Simulation summary

- SiCO4 in P21: PBEsol bulk modulus 59 GPa
- thiospinel CuTi₂S₄ in #227: r²SCAN (remark: doubtful) density of states within about 0.4 eV of the Fermi level 0.456 states/eV per atom
- AgGaOS in P3m1: BLYP (remark: doubtful) mean Fermi velocity 2.483 10⁵ m/s
- ScAl₃N₄ (scandium aluminum nitride) in #6: PBEsol volume 11 Å³/atom
- MoAg intermetallic in #221: RPBE volume 17 Å³/atom
- TaW2Mo in P2/m, +2% uniaxial strain along [010]: SevenNet-0 (machine-learned potential) volume 17 Å³/atom
- Sn₅GeSi₄ in #44: PET-MAD-S 1.6 (machine-learned potential) volume 28 Å³/atom
- CsCl-type RbI in #221: LDA static dielectric constant 7; vs experimental value: RbI (NaCl type, Fm-3m): static permittivity = 4.91